First-principles data

Compound, System, Method, Remark, Result
reaction Ru(C2H5)Cp(CO)2* → Ru(C2H5)Cp(CO)* + CO* on Ru(10-15) precovered with 11.8 H per nm², slab cell with a surface area of 1.69 nm², RPBE//rev-vdW-DF2, "the saddle has no imaginary mode on a rigid slab; the reactant is unbound in this method, so this means little", activation barrier from the adsorbed reactant 0.21 eV
the reaction CHCHN* → C2H2* + N* on Al-terminated Ni2Al3(10-11), -, r2SCAN+rVV10//rev-vdW-DF2, the same calculation in rev-vdW-DF2 missed its lab check; the surface itself rearranges; a much lower path may exist, activation barrier from the adsorbed reactant 1.31 eV
reaction Ru(cyclo[C(CH2CH2)CHCHCHCH])(EtCp)* → Ru(EtCp)* + cyclo[C(CH2CH2)CHCHCHCH]* on Al/Ru-terminated RuAl(110), -, optB88-vdW//rev-vdW-DF2, "the same calculation in rev-vdW-DF2 missed its lab check; an adsorbate's ring lies on the surface, and has nearly left its metal", activation barrier from the adsorbed reactant 0.56 eV
the reaction Ru(CO)4* → Ru(CO)3* + CO* on Ru/Si-terminated CsCl-type RuSi(110) precovered with 4.1 CO per nm², 0.97 nm² cell, rev-vdW-DF2, "this method missed its lab check on clean surfaces' barriers; it may split as it lands; the barrier may be too high, as the path starts above the reactants' lowest state; the saddle has no imaginary mode on a rigid slab", activation barrier from the adsorbed reactant 0.30 eV
surface step SiCl2N(C(CH3)(NCH(CH3)2))(CH(CH3)2)* → SiCl2* + iPr-amd* on Ni/Si-terminated NiSi (010) (cell setting b < a < c), "iPr-amd: N,N'-diisopropylacetamidinate", rev-vdW-DF2, this method missed its lab check; the surface itself rearranges, activation barrier from the adsorbed reactant 0.52 eV
the reaction Si3H8* → SiH3SiH2SiH2* + H* on Si-terminated MnP-type RhSi(011) (axes b < a < c) precovered with 8.8 Cl per nm², 1.58 nm² cell, r2SCAN+rVV10//rev-vdW-DF2, "the same calculation in rev-vdW-DF2 missed its lab check on clean surfaces' barriers; the barrier may be too low, as DFT didn't follow the whole path", activation barrier from the adsorbed reactant 0.05 eV; reverse activation barrier from the separately adsorbed products 1.68 eV; energy of the transition state relative to the gas-phase reactant -0.78 eV
the reaction SiH3N(CH3)2* → SiH2N(CH3)2* + H* on Si-terminated Mo3Si(110) precovered with 7.4 Br per nm², 1.35 nm² cell, r2SCAN+rVV10//rev-vdW-DF2, the same calculation in rev-vdW-DF2 missed its lab check on clean surfaces' barriers; getting through the layer probably has a higher barrier, activation barrier from the adsorbed reactant 0.87 eV; energy of the transition state relative to the gas-phase reactant 0.42 eV
surface reaction Mo(NH3)(CO)6(ads) → Mo(CO)6(ads) + NH3(ads) on Mo/N-terminated β-Mo2N(001), -, rev-vdW-DF2, "this method missed its lab check; only an estimate, as no saddle converged", activation barrier from the adsorbed reactant 0.62 eV
SiH3CH3* dissociation to SiH2CH3* and H* on the Co/Si-terminated CoSi(100) surface at a preadsorbed PF3 coverage of 4.3 nm⁻², slab cell with a surface area of 1.17 nm², rev-vdW-DF2, this method missed its lab check on clean surfaces' barriers, "activation barrier from the adsorbed reactant 0.20 eV; reverse activation barrier from the separately adsorbed products 0.09 eV; energy of the transition state relative to the gas-phase reactant -0.92 eV; energy of the transition state less that on the clean surface, both relative to the gas 0.10 eV"
reaction Rh(CH2CHCHCH2)(Cp)* → Rh(cyclo[CCHCHCHCH])(CH2CHCHCH2)* + H* on Rh(211) precovered with 1.7 (Cp) per nm², slab cell with a surface area of 1.78 nm², r2SCAN+rVV10//rev-vdW-DF2, "the same calculation in rev-vdW-DF2 missed its lab check on clean surfaces' barriers; the layer rearranges into a higher form than its reference, and a lower one may exist; the search may have missed a lower arrangement of the layer; the slab's lower magnetic state isn't used", "activation barrier from the adsorbed reactant 0.45 eV; energy of the transition state relative to the gas-phase reactant -2.87 eV; energy of the transition state less that on the clean surface, both relative to the gas 1.00 eV"
reaction AlH2(N(CH3)2)* → AlH2* + N(CH3)2* on Al/Cu-terminated θ-CuAl2(101), -, r2SCAN+rVV10//rev-vdW-DF2, the same calculation in rev-vdW-DF2 missed its lab check, activation barrier from the adsorbed reactant 0.79 eV; energy of the transition state relative to the gas-phase reactant -1.59 eV
reaction Ta(HN(CH3)2)(N(CH3)2)4N* → Ta(N(CH3)2)4N* + HN(CH3)2* on N-terminated ε-TaN(10-11), -, rev-vdW-DF2, this method missed its lab check, activation barrier from the adsorbed reactant 0.24 eV
Al(N(CH3)2)3* → Al(N(CH3)2)2* + N(CH3)2* on Al/Ni-terminated NiAl(110) with 3.7 PF3 nm⁻² preadsorbed, slab cell with a surface area of 1.64 nm², optB88-vdW//rev-vdW-DF2, "the same calculation in rev-vdW-DF2 missed its lab check on clean surfaces' barriers; the layer rearranges into a higher form than its reference, and a lower one may exist", activation barrier from the adsorbed reactant 0.93 eV
CCCHO* fragmentation step giving HCO* + C2* on an Ir(100) slab, -, r2SCAN+rVV10//rev-vdW-DF2, the same calculation in rev-vdW-DF2 missed its lab check, activation barrier from the adsorbed reactant 0.95 eV
the reaction Hf(MeCp)2(CH3)* → Hf(MeCp)(CH3)* + (MeCp)* on Si-terminated HfSi(210) (axes b < c < a), -, RPBE//rev-vdW-DF2, -, activation barrier from the adsorbed reactant 0.30 eV
reaction Pt(CH3)2(CO)2* → Pt(CH3)(CO)2* + CH3* on Si-terminated PtSi(011) (axes b < a < c) precovered with 17.7 Pt per nm², slab cell with a surface area of 1.58 nm², r2SCAN+rVV10//rev-vdW-DF2, the same calculation in rev-vdW-DF2 missed its lab check on clean surfaces' barriers; an adsorbed state may be short-lived; it may split as it lands, activation barrier from the adsorbed reactant 0.47 eV
reaction Ti(CH3CH(CH3)O)* → TiO* + CH3CHCH3* on N/Ti-terminated TiN(100), -, RPBE//rev-vdW-DF2, -, activation barrier from the adsorbed reactant 0.89 eV
Al(CH3)2ClF* → Al(CH3)2F* + Cl* over the clean Al-terminated D023-ZrAl3(110) surface, -, r2SCAN+rVV10//rev-vdW-DF2, "the same calculation in rev-vdW-DF2 missed its lab check; the barrier may be too low, as DFT didn't follow the whole path", activation barrier from the adsorbed reactant 0.56 eV
the reaction Zn(C2H5)2Cl* → Zn(C2H5)Cl* + C2H5* on W(110), -, optB88-vdW//rev-vdW-DF2, the same calculation in rev-vdW-DF2 missed its lab check; a bond is so stretched that an adsorbate may be little more than its pieces; the path may not begin at the reactant's pose; a reactant or product has no intact minimum; further bonds break past the saddle, activation barrier from the adsorbed reactant 0.02 eV
reaction cyclo[CCHCHCHCH]* → CHCHCHCCH* on Co/Si-terminated CoSi2(110), -, RPBE//rev-vdW-DF2, the saddle is mainly another motion than the bond's breaking, activation barrier from the adsorbed reactant 1.31 eV
bond-breaking step that turns adsorbed HfH(NH2) into adsorbed Hf(NH2) plus hydrogen adatom on Hf/N-terminated HfN(100), -, RPBE//rev-vdW-DF2, -, activation barrier from the adsorbed reactant 1.27 eV
the reaction CCHCHCHC* → CCHCCHC* + H* on Si-terminated TiSi(210) (axes b < c < a), -, RPBE//rev-vdW-DF2, -, activation barrier from the adsorbed reactant 1.25 eV
elementary step PH2* + * → PH* + H* on Pt(111), -, optB88-vdW//rev-vdW-DF2, the same calculation in rev-vdW-DF2 missed its lab check, activation barrier from the adsorbed reactant 0.26 eV
the reaction Al(Me-amd)I2* → AlI2* + Me-amd* on Al/Cu-terminated η2-CuAl(001) (axes b < c < a), "Me-amd: N,N'-dimethylacetamidinate", r2SCAN+rVV10//rev-vdW-DF2, the same calculation in rev-vdW-DF2 missed its lab check, activation barrier from the adsorbed reactant 0.54 eV; energy of the transition state relative to the gas-phase reactant -2.21 eV